Q: What does DFT (r2SCAN) give for Cu3Zr2F17 (R-3m, no. 166)?
A: The highest magnetic moment on any atom is 1.20 Bohr magnetons, the volume magnetization μ_0M is 0.00 T and the energy gain of the FM state over the most stable alternative spin configuration is -74 meV per magnetic atom.

Task: estimate the r2SCAN+rVV10 result for LiNbVF6 (P42nm).
Answer: calculated E_g 1.0 eV